Calculated properties

r2SCAN with HSE06 band edges run on o-hafnia (Pca21), F in an interstitial position (remark: a lower state may be missing) finished: ZPL (e⁻ capture at q = 0) = 4.65 eV, reorganization energy for electron capture by the q = 0 defect = 1.58 eV, mean phonon energy ħω for electron capture at q = 0 = 60 meV, classical CC-diagram barrier to nonradiative electron trapping by a defect of charge 0 = 1.50 eV, PL band width W(300 K) for electron capture by the 0 state = 0.80 eV
r2SCAN with HSE06 band edges run on silicon-I, substitutional Sr (remark: not converged with the cell's size; a charge may not be stable) finished: ZPL (h⁺ capture at q = 0) = 0.58 eV
r2SCAN+rVV10 with HSE06 band edges run on 2H-tungsten diselenide (P63/mmc), Ti in an interstitial position (remark: a lower state may be missing) finished: ZPL (h⁺ capture at q = +1) = 0.90 eV, lattice relaxation energy for hole capture by the +1 charge state = 0.05 eV, free-to-bound emission linewidth at room temperature (hole capture in charge state +1) = 0.13 eV
r2SCAN with HSE06 band edges run on zinc-blende CdS (F-43m), interstitial W (remark: a lower state may be missing; an unsure finite-size correction) finished: ZPL (e⁻ capture at q = +4) = 1.16 eV, reorganization energy for electron capture by the q = +4 defect = 0.34 eV, mean phonon energy ħω for electron capture at q = +4 = 22 meV, lower bound on the electron–phonon coupling strength (Huang–Rhys S) for electron capture at defect charge +4 = 15.8, classical CC-diagram barrier to nonradiative electron trapping by a defect of charge +4 = 0.48 eV, PL band width W(300 K) for electron capture by the +4 state = 0.32 eV
HSE06 run on 2H-molybdenum diselenide, substitutional Br impurity at the Se site (remark: this method missed its lab check on levels) finished: ZPL (h⁺ capture at q = 0) = 0.93 eV, lattice relaxation energy for hole capture by the 0 charge state = 0.14 eV, avg. phonon energy (h⁺ capture at q = 0) = 27 meV, lower bound on the electron–phonon coupling strength (Huang–Rhys S) for hole capture at defect charge 0 = 5.4, classical NMP hole-capture barrier (initial charge state 0) = 1.06 eV, peak emission energy Eem for hole capture at charge 0 (if radiative) = 0.78 eV
r2SCAN with HSE06 band edges + a polaron self-interaction correction run on alpha-aluminum oxide, substitutional Sr impurity at the Al site (remark: this method missed its lab check on levels) finished: ZPL (e⁻ capture at q = 0) = 5.95 eV, reorganization energy for electron capture by the q = 0 defect = 1.53 eV, mean phonon energy ħω for electron capture at q = 0 = 90 meV, lower bound on the electron–phonon coupling strength (Huang–Rhys S) for electron capture at defect charge 0 = 16.9, classical CC-diagram barrier to nonradiative electron trapping by a defect of charge 0 = 3.20 eV, PL band width W(300 K) for electron capture by the 0 state = 0.90 eV
r2SCAN with HSE06 band edges run on bixbyite indium(III) oxide (Ia-3), substitutional Ir impurity at the In site, site 8a, first coordination shell 6 × O, average site–O distance 2.18 Å (remark: a lower state may be missing) finished: ZPL (h⁺ capture at q = +1) = 1.34 eV, lattice relaxation energy for hole capture by the +1 charge state = 0.55 eV, avg. phonon energy (h⁺ capture at q = +1) = 59 meV, lower bound on the electron–phonon coupling strength (Huang–Rhys S) for hole capture at defect charge +1 = 9.3, classical NMP hole-capture barrier (initial charge state +1) = 0.29 eV, free-to-bound emission linewidth at room temperature (hole capture in charge state +1) = 0.47 eV
HSE06 run on 3R-MoS2 (R3m), Fe on Mo's site (remark: this method missed its lab check on levels) finished: ZPL (e⁻ capture at q = 0) = 0.91 eV, reorganization energy for electron capture by the q = 0 defect = 0.06 eV, PL peak position for radiative electron capture by the 0 charge state = 0.84 eV, PL band width W(300 K) for electron capture by the 0 state = 0.14 eV